[r2SCAN meta-GGA] Mo (molybdenum) in Im-3m, pair of substitutional silicon (replacing molybdenum) and interstitial oxygen atoms, 108-atom host supercell, defects separated by 1.73 Å, no host atom adjacent to both, 5 molybdenum atoms next to the oxygen (remark: not checked against measurements; the interaction reaches far, so further shells and periodic images may matter): binding energy (positive if they attract) = 0.871 eV
[r2SCAN meta-GGA] Cu (copper) in Fm-3m, Mn-S complex formed by replacing two Cu atoms with one Mn and one S, 108-site supercell, pair separation 4.43 Å, lattice-site separation 4.37 Å, 2 common host neighbors (remark: this method missed its lab check on indium's pairs in Cu and Ag): binding energy (positive if they attract) = 0.007 eV
[PBEsol on rescaled r2SCAN geometries] Ru (ruthenium) in P6_3/mmc, chlorine-fluorine complex with each atom occupying its own ruthenium vacancy in an off-centre position, 96-site supercell, r = 2.58 Å, lattice-site spacing 2.71 Å, no neighbours of the host in common, Cl with 4 Ru neighbours, F with 3 Ru neighbours (remark: the same calculation in r2SCAN missed its lab check on indium's pairs in Cu and Ag; may include binding to the vacancies beside the guests): binding energy (positive if they attract) = 1.262 eV